Calculated properties

r²SCAN run on Au3Al [C2/m] finished: Au 5d orbital occupancy per atom = 9.7, band center ε_5d − EF of occupied Au states = -5.03 eV, Al 3p orbital occupancy per atom = 2.5, band center ε_3p − EF of occupied Al states = -4.65 eV
r²SCAN run on FeRu4Ga3 [I4/mmm] finished: Ga 4p orbital occupancy per atom = 2.1, band center ε_4p − EF of occupied Ga states = -3.93 eV
r²SCAN+rVV10 run on LiBa2AsO [P2_1/m] finished: Ba 5p orbital occupancy per atom = 5.9, centroid of the occupied Ba 5p PDOS (E_VBM = 0) = -12.92 eV, As 4s orbital occupancy per atom = 1.8, centroid of the occupied As 4s PDOS (E_VBM = 0) = -8.93 eV, As 4p orbital occupancy per atom = 4.9, centroid of the occupied As 4p PDOS (E_VBM = 0) = -0.91 eV
r²SCAN+rVV10 run on Ta2PdS6 [C2/m] finished: Pd 4d orbital occupancy per atom = 8.8, band center ε_4d − EF of occupied Pd states = -3.53 eV, Ta 5d orbital occupancy per atom = 3.6, S 3p orbital occupancy per atom = 4.4, band center ε_3p − EF of occupied S states = -3.52 eV
r²SCAN run on LaScNi2Si4 [Amm2] finished: La 5d orbital occupancy per atom = 2.5, band center ε_5d − EF of occupied La states = -3.00 eV, La 4f orbital occupancy per atom = 0.2, band center ε_4f − EF of occupied La states = -2.00 eV, Sc 3d orbital occupancy per atom = 1.9, band center ε_3d − EF of occupied Sc states = -2.11 eV
r²SCAN run on HfPt6Cu5 [Cmmm] finished: Hf 5d orbital occupancy per atom = 3.0, band center ε_5d − EF of occupied Hf states = -3.79 eV, Pt 5d orbital occupancy per atom = 9.1, band center ε_5d − EF of occupied Pt states = -3.34 eV, Cu 3d orbital occupancy per atom = 9.7, band center ε_3d − EF of occupied Cu states = -2.47 eV
r²SCAN run on NaPdPu2S4 [Cmcm] finished: Pd 4d orbital occupancy per atom = 9.1, band center ε_4d − EF of occupied Pd states = -2.65 eV, Pu 6d orbital occupancy per atom = 2.2, Pu 5f orbital occupancy per atom = 5.2, band center ε_5f − EF of occupied Pu states = -1.12 eV, S 3p orbital occupancy per atom = 4.5
r²SCAN+rVV10 run on K3CeP2S8 [P2_1/c] finished: K 3p orbital occupancy per atom = 6.0, centroid of the occupied K 3p PDOS (E_VBM = 0) = -14.02 eV, Ce 5d orbital occupancy per atom = 1.7, Ce 4f orbital occupancy per atom = 1.2, centroid of the occupied Ce 4f PDOS (E_VBM = 0) = -0.21 eV, P 3p orbital occupancy per atom = 2.8
r²SCAN run on Mg2Ag3Sn [P2/m] finished: Ag 4d orbital occupancy per atom = 9.9, band center ε_4d − EF of occupied Ag states = -5.54 eV, Sn 5s orbital occupancy per atom = 1.7, band center ε_5s − EF of occupied Sn states = -7.41 eV, Sn 5p orbital occupancy per atom = 3.4, band center ε_5p − EF of occupied Sn states = -3.30 eV
r²SCAN run on ScRuGe [Pnma] finished: Ge 4p orbital occupancy per atom = 3.0, band center ε_4p − EF of occupied Ge states = -3.32 eV
r²SCAN+rVV10 run on PdPt2Bi4 [C2/m] finished: Bi 6p orbital occupancy per atom = 3.1, band center ε_6p − EF of occupied Bi states = -3.32 eV
r²SCAN run on Ti3NiIr2InAl2 [Amm2] finished: Ti 3d orbital occupancy per atom = 2.8, band center ε_3d − EF of occupied Ti states = -2.32 eV, Ni 3d orbital occupancy per atom = 8.9, band center ε_3d − EF of occupied Ni states = -2.34 eV, Ir 5d orbital occupancy per atom = 8.0, band center ε_5d − EF of occupied Ir states = -3.46 eV